DFT results

r2SCAN predicts that CaZn(AsO4)F (C2/c) has a Zn quadrupolar coupling magnitude of 7.58 MHz, a frequency of the uppermost Zn NQR line of 2.06 MHz, a V_zz(As) of 1.55 ×10²¹ V/m², an arsenic electric field gradient (EFG) asymmetry parameter of 0.54, an As quadrupolar coupling magnitude of 11.6 MHz and a frequency of the uppermost As NQR line of 6.10 MHz.

r2SCAN gives rhombohedral CaAg2Au4Sn (R-3m) an interband contribution to ε_2 at 3 eV of 5.8 and an interband contribution to ε_2 at 5 eV of 4.4.

HSE06 gives monoclinic Mn2TiS4 (C2/m) a calculated smallest direct band-gap energy E_g,dir of 0.73 eV.

r2SCAN+rVV10 gives C26H46O4 (P-1) a calculated band gap of 3.71 eV.